Simulation summary

compound; symmetry; system; theory; result
Sc2Ti4O11; C2/c; -; r2SCAN; cell volume per atom 10.9 Å³/atom
Y4Pt4O13; No. 44; -; r2SCAN; "volumetric mass density 8.60 g/cm3; energy above the convex hull of competing phases 75 meV per atom; E_coh per atom 5.84 eV per atom"
MgPd3O7; No. 148; -; r2SCAN+rVV10; cell volume per atom 11.7 Å³/atom
MnFeB6; P-6m2; -; r2SCAN; E_form -0.11 eV per atom
sodium tantalate; No. 161; -; r2SCAN; "hydrostatic piezoelectric coefficient d_h 13.8 pC/N; lowest principal piezoelectric d coefficient (E ∥ polar axis) -5.9 pC/N; maximum shear piezoelectric coefficient 45.3 pC/N; maximum thickness-shear electromechanical coupling coefficient k² 15.5 %"
KGaGeAs2; R3m; -; r2SCAN+rVV10; "shear modulus 30 GPa; elastic modulus 74 GPa"
TlSbTe2; R-3m; (10-14) surface; r2SCAN+rVV10; valence band maximum below the vacuum level 4.56 eV
silver; No. 225; -; r2SCAN; "λ⟨ω²⟩ 26 meV²; logarithmic average phonon frequency ω_log in r2SCAN, including any spin-orbit correction 12.1 meV"